{"formula": "Zr3Pd3Sb4", "sg": "I-43d, cubic", "xc": "r2SCAN", "bulk modulus B [GPa]": 123}
{"formula": "FrPbI2Br", "sg": "P4/mmm", "xc": "r²SCAN+rVV10", "absolute value of the nuclear quadrupole coupling constant of iodine [MHz]": 510, "frequency of the uppermost I NQR line [MHz]": 153, "V_zz at the Br nucleus [×10²¹ V/m²]": 21.4, "asymmetry parameter of the electric field gradient at Br": 0.00, "absolute value of the nuclear quadrupole coupling constant of bromine [MHz]": 160, "frequency of the uppermost Br NQR line [MHz]": 79.8}
{"formula": "Mg3Ag2Au", "sg": "P-3m1, trigonal", "xc": "r2SCAN", "Bader volume averaged over Mg sites [Å3]": 6.0, "Bader volume averaged over Ag sites [Å3]": 27.6, "Bader volume averaged over Au sites [Å3]": 33.3}
{"formula": "Sr2Pd", "sg": "C2/m, monoclinic", "xc": "r²SCAN+rVV10", "density of states at the Fermi level [per eV per atom]": 0.51}
{"formula": "La2PtCuGe2", "sg": "P-6m2, hexagonal", "xc": "r2SCAN", "density of states at the Fermi level [per eV per atom]": 0.47}
{"formula": "AgBiOS", "sg": "P4/nmm, tetragonal", "xc": "r2SCAN", "energy separation between the two highest valence bands [eV]": 0.58}
{"formula": "ScWN3", "sg": "P2_1/m, monoclinic", "xc": "r2SCAN", "energy separation between the two highest valence bands [eV]": 0.13}
{"formula": "Li2PdPb", "sg": "F-43m", "xc": "r2SCAN", "N(E_F) with SOC [per eV per atom]": 0.34}